First-principles data

## bimolecular gas-phase abstraction step CF3 + SiH3N(CH3)2 → CHF3 + SiH2N(CH3)2
r2SCAN-D4//ωB97X-D3(BJ) results
remark: the same calculation in ωB97M-V missed its lab check on activation energies
enthalpy of activation at 298 K (doublet pathway, from separated reactants): -2.6 kJ/mol

## protonolysis reaction WCl5(g) + HBr(g) → WBrCl4(g) + HCl(g)
PBE0-D3(BJ)//ωB97X-D3(BJ) results
remark: the same calculation in ωB97M-V missed its lab check on activation energies; strong spin-orbit coupling is left out
enthalpy of activation at 298 K (doublet pathway, from separated reactants): -3.5 kJ/mol

## gas-phase reaction Zn(C2H5)2 → ZnH(C2H5) + C2H4
CCSD(T)//PBE0-D3(BJ) results
remark: the same calculation in ωB97M-V missed its lab check on main-group barriers
single-step activation enthalpy at 298 K: 187.2 kJ/mol

## the gas-phase protolysis Pt(MeCp)(CH3)3 + (CH3)3CNH2 → Pt((CH3)3CNH)(MeCp)(CH3)2 + CH4
r2SCAN-D4//ωB97X-D3(BJ) results
remark: the same calculation in ωB97M-V missed its lab check on activation energies
enthalpy barrier at 298 K with respect to the free reactants on the singlet potential energy surface: 159.9 kJ/mol

## the gas-phase ligand exchange SiF3CH2CH3 + Zn(C2H5)2 → SiF2(CH2CH3)2 + Zn(C2H5)F
PW6B95-D3(BJ)//ωB97X-D3(BJ) results
remark: not checked against measurements
enthalpy barrier at 298 K with respect to the free reactants on the singlet potential energy surface: 93.9 kJ/mol

## bimolecular gas-phase abstraction step CH3 + Ga(C2H5)3 → CH4 + Ga(CH3CH)(C2H5)2
PW6B95-D3(BJ)//ωB97X-D3(BJ) results
remark: the same calculation in ωB97M-V missed its lab check on activation energies
enthalpy of activation at 298 K (doublet pathway, from separated reactants): 27.5 kJ/mol

## the gas-phase ligand exchange SiBr4 + TiCl4 → SiBr3Cl + TiBrCl3
ωB97M-V//ωB97X-D3(BJ) results
remark: not checked against measurements
enthalpy barrier at 298 K with respect to the free reactants on the singlet potential energy surface: 121.0 kJ/mol

## protonolysis reaction MoO(CH3O)3Cl(g) + CH3OH(g) → MoO(CH3O)4(g) + HCl(g)
r2SCAN-D4//ωB97X-D3(BJ) results
remark: the same calculation in ωB97M-V missed its lab check on activation energies; the saddle lies below the separated products
enthalpy barrier at 298 K with respect to the free reactants on the singlet potential energy surface: -9.4 kJ/mol

## gas-phase oxidative addition TaHCp2 + Si2H6 → TaH(SiH3)2Cp2
PW6B95-D3(BJ)//ωB97X-D3(BJ) results
remark: the same calculation in ωB97M-V missed its lab check on activation energies; spin-contaminated; strong spin-orbit coupling is left out
enthalpy barrier at 298 K with respect to the free reactants on the singlet potential energy surface: 9.8 kJ/mol

## the gas-phase reaction Ru(C2H5)Cp(CO)2 + Si(OH)(NH2)3 → Ru(OSi(NH2)3)Cp(CO)2 + C2H6, second reactant: a molecular model of a silanol on nitride; surface modeled: silicon nitride
PBE0-D3(BJ)//ωB97X-D3(BJ) results
remark: not checked against measurements; another of the model's groups binds in the highest saddle, which may lie too low
enthalpy barrier at 298 K with respect to the free reactants on the singlet potential energy surface: 137.4 kJ/mol